tetragonal (P42/nmc) Hf0.5Zr0.5O2 with Zn on 3.12% of the cation sites and compensating vacancies on 1.56% of the O sites, clamped to the polar phase's (001) plane at -2% biaxial strain, in its own lowest orientation, one quasi-random Zr16Hf15ZnO63 cell by r2SCAN+rVV10 => d_mean(Zn), bond length 1.966 angstrom